DFT results

* CsLiZnO2 (P3m1): PBEsol ΔE_f -1.46 eV atom⁻¹
* tetragonal Zr3Sc3Ru2Au4 (I4/mmm, #139): HSE06 ΔE_f -0.73 eV atom⁻¹
* tetragonal LaIrGa5 (P4/mmm, #123): GAM ΔE_f -0.55 eV atom⁻¹
* rhombohedral HYSe2 (R3m, #160): HSE06 (remark: doubtful: it includes the strain energy of another functional's geometry) ΔE_f -0.86 eV atom⁻¹
* tetragonal ZrTiZnGa (I-4m2, #119): rev-vdW-DF2 ΔE_f -0.39 eV atom⁻¹
* tetragonal CuGa3Sb2Te2 (P-4m2, #115): WC (remark: doubtful: it includes the strain energy of another functional's geometry) ΔE_f -0.18 eV atom⁻¹
* cubic MnGe4 (Im-3m, #229): LDA (remark: doubtful: it includes the strain energy of another functional's geometry) ΔE_f 0.19 eV atom⁻¹
* trigonal SnGe9Si2 (P3m1, #156): LDA ΔE_f 0.05 eV atom⁻¹
* CaPbO2S (P4mm): LAK ΔE_f -1.71 eV atom⁻¹
* NaBeSb (P-6m2): r²SCAN ΔE_f -0.27 eV atom⁻¹
* orthorhombic MgHgS2 (Pmn2_1, #31): r²SCAN ΔE_f -0.90 eV atom⁻¹
* Ti2IrGe5 (C222): HSE06 (remark: doubtful: it includes the strain energy of another functional's geometry) ΔE_f -0.31 eV atom⁻¹
* hexagonal ScNb3Zr2 (P-62m, #189): r2SCAN-L ΔE_f 0.22 eV atom⁻¹
* cubic CoRh2In (Fm-3m, #225): PBEsol ΔE_f -0.04 eV atom⁻¹
* rhombohedral Mg2In3AlO8 (R-3m, #166): PBEsol ΔE_f -2.16 eV atom⁻¹
* Hf2N (I41/amd): MS2 (remark: doubtful: it includes the strain energy of another functional's geometry) ΔE_f -1.29 eV atom⁻¹